According to DFT (PBEsol), In2GaYTe6 [P-6m2] has a density of 5.613 g/cm³, a mean distance to the nearest neighbour of 2.884 Å, a lattice constant a of 4.744 Å, a lattice constant c of 17.51 Å and a mean distance from the Y site to its 5 nearest neighbours of 2.862 Å.

At the MACE-MPA-0 (machine-learned potential) level, Co₃Pt₃Fe₂ [R3m] shows a shear modulus (Hill average) of 66.65 GPa, a Young's modulus (Hill average) of 179.2 GPa, an elastic constant C11 of 344.0 GPa, an elastic constant C12 of 159.0 GPa, an elastic constant C13 of 115.9 GPa and an elastic constant C33 of 279.4 GPa.

At the DFT (PBE) level, Ba2ZrTiO6 [Amm2] (-0.5% uniaxial strain along [100]) shows a hole mass (harmonic mean over directions) of 1.354 m_e, an energy relative to the unstrained cell of 0.263 meV/atom and a uniaxial stress, positive in tension of -1.055 GPa.

According to DFT (PBEsol), In₃PAs₂ [Cmc2₁] has a bulk modulus of 58 GPa.